PdHfP (space group P-62m, hexagonal)
functional: PET-OMat-S (machine-learned potential)
E_f: -0.99 eV per atom

Sc3PtZn2 (space group P-3m1)
functional: MS-B86bl
E_f: -0.71 eV per atom